- gallium arsenide (GaAs), (Zn_Ga–Si_Ga) defect complex, defect charge of 0: r²SCAN Bader charge on a single As atom at 1.4 Å from the defect centre -0.76 e, As Bader charge averaged over 2 atoms located 3.1 Å from the center of the defect -0.75 e, As Bader charge averaged over 2 atoms located 3.2 Å from the center of the defect -0.67 e, Ga Bader charge averaged over 4 atoms located 3.5 Å from the center of the defect 0.67 e, Bader charge on a single As atom at 4.2 Å from the defect centre, the lower of 2 distinct values there -0.76 e, As QTAIM charge (single atom, 4.2 Å from the defect centre, higher-valued of 2 site types there) -0.67 e
- GaN(0001) with 75% of the surface Ga atoms terminated by NH₂ and 25% by NH₃, after adsorption of 7.6 HF/nm², 1.05 nm² surface cell: r2SCAN+rVV10 (remark: the polar slab has an unscreened field) mean Bader charge of added F bonded to 1 Ga -0.78 e, average F–Ga distance for added F with 1 bonded Ga neighbours 1.810 Å
- m-hafnium oxide, (Hᵢ–v_O) defect complex, 3-fold Hf-coordinated O site, mean distance 2.08 Å, total magnetic moment 0 μB for q = +3 and 1 μB for q = +2: DD-r2SCAN (remark: one charge is never the lowest (negative U); the pair isn't bound at some charges; the host also self-traps holes; such values missed their lab check) vertical emission energy for recombination of a valence band hole with the defect in charge state +2 2.64 eV, Franck-Condon photoionization energy for hole release from charge +3 5.25 eV
- amorphous In-Ga oxide (In:Ga = 1:5), Ga atom (bonded to 4 O; 2.67 Å from the defect) at interstitial H (charge -1; as a hydroxyl; nearest metals Ga at 2.4 Å, Ga at 2.6 Å, Ga at 2.7 Å, Ga at 2.7 Å and Ga at 2.8 Å): LAK on r2SCAN geometries (remark: such values missed their lab check; a learned potential made the glass; metals trap two of the electrons, and in HSE06 such forms are almost never as stable as charge +1) ⁷¹Ga quadrupole coupling C_Q (eQV_zz/h) -20.8 MHz
- [Ta(C₄H₃O₆)(OH)₄]²⁻(aq), distorted octahedral, singlet, ligand bound by 1 alcohol O and 1 carboxyl O, protonated at alcohol O; ligand, in any protonation state: L-tartrate: B3LYP-D4/C-PCM with no outer waters internuclear distance between the most positively charged H and the O bonded to it 0.969 Å, E_ZPE 342.5 kJ mol⁻¹, number of atoms coordinated to Ta 6
- a-Ga-Zn-O (cation ratio Ga:Zn = 1:1), Ga atom (with a share of the trapped electrons; neighbours O at 1.84, 1.91 and 2.04 Å; nearest metal Zn at 2.41 Å; 4.08 Å from the defect) at interstitial H (charge -1; as a hydroxyl; nearest metals Zn at 2.2 Å, Ga at 2.5 Å, Zn at 2.5 Å, Zn at 2.7 Å and Ga at 3.0 Å): LAK ΔSCF on r2SCAN geometries (remark: not checked against measurements; a learned potential made the glass; metals trap two of the electrons; without the cell's charged background, about 0.2 eV higher per unit of positive charge) XPS chemical shift ΔEb of the Ga 2p level relative to its mean in the defect-free film -1.10 eV
- bare Ru(0001), band of the symmetric Ta-Cl stretch of Cl bonded to Ru and Ta (mixed with the Ru-Cl stretch of Cl bonded to Ru and Ta; one mode per cell) at the reacting site after the step TaCl5 → TaCl4* + Cl*, 1.0 nm² cell: rev-vdW-DF2 (remark: not checked against measurements; the product may have lower forms) IIR per cell (E ⊥ surface) 0.4 km/mol
- reaction Mo(N(CH3)2)4* + H* → Mo(N(CH3)2)3* + HN(CH3)2* on Mo/Si-terminated tetragonal MoSi2(110): optB88-vdW//rev-vdW-DF2 (remark: the same calculation in rev-vdW-DF2 missed its lab check; the saddle is only one stage's, and another may be higher; DFT didn't follow the whole path) barrier height from the separately adsorbed reactants 1.36 eV
- monoclinic P21/c Hf₀.₅Zr₀.₅O₂ doped with 12.5% Ce on the cation sites, film constrained in plane to the (001) net of the polar phase, biaxially strained by 0%, own lowest-energy orientation, alloy modeled by one Hf₁₄Zr₁₄Ce₄O₆₄ SQS: r2SCAN+rVV10 (remark: not checked against measurements) ΔE relative to the polar Pca2_1 film -4.7 meV per formula unit
- cubic aluminum phosphide, I_P: HSE06 (remark: a charge may not be stable) ZPL energy for hole capture by the +1 charge state 1.90 eV, relaxation energy for hole capture in charge state +1 0.32 eV, average phonon energy for hole capture in charge state +1 32 meV, lower bound on the electron–phonon coupling strength (Huang–Rhys S) for hole capture at defect charge +1 10.1, classical activation energy for non-radiative capture of a hole by the defect with charge +1 1.93 eV, luminescence peak if a centre of charge +1 captures a hole radiatively 1.58 eV
- adsorbed F atom on an isolated MoS₂ monolayer (2H polytype) with both in-plane lattice constants expanded by 2%: dielectric-dependent range-separated hybrid r2SCAN (remark: such values missed their lab check) (+1/0) level relative to the valence band maximum 0.98 eV, (+1/0) level's depth below the conduction band minimum 1.25 eV, ε(+1/0) vs. vacuum -5.52 eV, (0/-1) level relative to the valence band maximum 1.54 eV, (0/-1) level's depth below the conduction band minimum 0.69 eV, ε(0/-1) vs. vacuum -4.96 eV
- h-BN-like ZnO with 25% Be substitution on the cation sublattice, layers constrained to be planar, Zn₃₆Be₁₂O₄₈ SQS supercell, one configuration, coherent with wurtzite (0001) at +1% biaxial strain: HSE06 on r2SCAN+rVV10 geometries (remark: not checked against measurements) energy of the highest occupied state measured from the wurtzite film's, with the anions as the common reference 0.08 eV, conduction band minimum relative to that of the wurtzite film, aligned at the anions 0.19 eV
- vitreous Na₂Si₂O₅, reaction Si-O + HF → Si-F + H-O of one molecule with one Si-O bond, one representative site, d(Si–O) = 1.61 Å, ∠Si–O–Si = 162°, attacked Si bound to 4 O, leaving O to 2 Si: rev-vdW-DF2 on r2SCAN+rVV10 geometries (remark: not checked against measurements; a learned potential made the glass; other bonds change too; the search is unsure in glasses with a metal) encounter complex energy relative to the infinitely separated molecule and glass 0.05 eV
- aqueous cleavage of the Si-Ge bond of Si(OH)2-Ge on an edge of a ten-atom cage cut from silicon and capped with H, as on a (100) face, with Si elsewhere (a cluster model of SiGe) by HF2⁻, 3 extra explicit H2O, [etchant] = 1 M, associative pathway: ωB97M-V/SMD//B3LYP-D4 (remark: this method missed its lab check) product complex (PC) electronic energy relative to infinitely separated reactants -136.3 kJ mol⁻¹
- monoclinic zirconia [P2₁/c], Cᵢ, spin-polarized, total moment 0 μB at charge state +2 and 1 μB at charge state +1: HISS (remark: one charge is never the lowest (negative U); this method missed its lab check) (+2/+1) level relative to the valence band maximum 4.28 eV, (+2/+1) level's depth below the conduction band minimum 1.86 eV
- amorphous Ta₂O₅ with 4.7 OH/nm², reaction O-Ti(NMe2)3* + H2O → O-Ti(NMe2)2(OH)* + HNMe2 (co-reactant's ligand exchange; following O-H* + Ti(NMe2)4 → O-Ti(NMe2)3* + HNMe2; the grafted Ti is bonded to two O and one OH of the surface), 1.27 nm² surface cell: transition-state theory on ωB97M-V//r2SCAN+rVV10 (remark: r2SCAN+rVV10 missed its lab check on barriers; a barrierless path may exist; a higher saddle may lie on the way; a lower path may exist; one patch of a glass that a learned potential made; other bonds change too) log10 of the rate constant in s⁻¹ from the adsorbed state at 100 °C 8.0, log10 of the rate constant in s⁻¹ from the adsorbed state at 200 °C 9.3, log10 of the rate constant in s⁻¹ from the adsorbed state at 300 °C 10.2, log10 of the rate constant in s⁻¹ from the adsorbed state at 400 °C 10.8
- (101) surface of α-cristobalite SiO₂ with a single-silanol density of 4.9 nm⁻², C atom (in C8H19MoN2S; bonded to N and 3 C; one of 2 alike) of the adsorbed product of the step O-Mo(NtBu)2(NMe2)* + H2S → O-Mo(NtBu)2(SH)* + HNMe2 (earlier: Mo(NtBu)2(NMe2)2 binds at O-H and loses NMe2 as HNMe2), at a coverage of 0.61/nm²: PBEsol ΔSCF on r2SCAN+rVV10 geometries (remark: its lab check passed, but had no case like this; the product may have lower forms) C 1s core ionization energy (relative to the vacuum level of the surface with no adsorbate, calibrated using one experimental peak) 291.39 eV
- lone H ad-atom on Mg(0001): r2SCAN+rVV10 (remark: this method missed its lab check on barriers) hopping barrier along the easiest diffusion direction 0.211 eV
- oxidative addition Mo(C₆H₆)(CO)₂(g) + HI(g) → MoH(C₆H₆)I(CO)₂(g): collision theory for hard spheres 5 Å across (remark: not checked against measurements; no saddle was found, and the real rate may be far lower; may be far slower at low pressure) upper bound on log10(k∞/cm³ molecule⁻¹ s⁻¹) at 100 °C -9.6, upper bound on log10(k∞/cm³ molecule⁻¹ s⁻¹) at 200 °C -9.6, upper bound on log10(k∞/cm³ molecule⁻¹ s⁻¹) at 300 °C -9.5, upper bound on log10(k∞/cm³ molecule⁻¹ s⁻¹) at 400 °C -9.5
- amorphous mixed oxide of indium, gallium and zinc in the atomic proportions 2:1:3, Ga atom (bonded to 5 O at 1.89 to 2.03 Å), undefected host, quenched structure no. 4: HSE06 on r2SCAN geometries (remark: such values missed their lab check; a learned potential made the glass) ⁷¹Ga quadrupole coupling C_Q (eQV_zz/h) 22.2 MHz
- α-In₂Se₃-type AlGaSSe₂ monolayer, atomic planes Se/Al/S/Ga/Se from bottom to top, E(AbCaB) − E(polar, fourfold metal below), AbCaB with sixfold metals and centred middle anion on its own relaxed lattice: r2SCAN+rVV10 (remark: not checked against measurements; the polar form has no barrier to reversal) energy relative to the polar form 312.58 meV per 5-atom cell
- Sc-O cleavage reaction in the wet etch of Sc silicate by aqueous HF₂⁻ (model cluster Sc(OH)₂(H₂O)-OSi(OH)₃), with 3 extra explicit water molecules and 1 M etchant, route where the new group first attaches to the metal: ωB97M-V/SMD//B3LYP-D4 (remark: this method missed its lab check; the metal has fewer neighbors than in many solids, so may react far more easily than its film; the metal may hold too few waters; ωB97M-V's barriers on metals are below measured ones; forms with a further bridge, which can be much lower, were left out) Gibbs free energy barrier at 25 °C (largest rise from the reactants or any preceding minimum) 46.0 kJ mol⁻¹, log10 of the Eyring rate constant per bond (s⁻¹) at 25 °C and 1 M etchant 4.7
- hydroxylated α-Al₂O₃ (0001) facet with bridge-bonded OH at a surface concentration of 15.3/nm², C atom (in a molecule with no bond to the surface; bonded to H and 2 C; one of 5 alike) of intact adsorbed aniline, at a coverage of 0.73/nm²: r2SCAN ΔSCF on r2SCAN+rVV10 geometries (remark: not checked against measurements) C 1s core-level shift (CLS) vs. C bonded to H and 2 C in gas-phase aniline, averaged over 5 such atoms -0.54 eV, initial-state part of the C 1s shift (relative to C bonded to H and 2 C in gaseous aniline, a mean over 5 such atoms) 0.29 eV, final-state (screening) part of the C 1s shift (relative to C bonded to H and 2 C in gaseous aniline, a mean over 5 such atoms) -0.83 eV
- clean AlN(10-10), reaction N2H4(g) → NH2* + NH2* (dissociative adsorption; NH2 goes to the Al atom and NH2 to the N atom) at two bonded surface atoms (bare Al and bare N), 1.23 nm² cell: RPBE//r2SCAN+rVV10 (remark: not checked against measurements) adsorption energy before reaction (negative if bound) -1.80 eV, energy of the product at the best site found, relative to the separated reactants -2.42 eV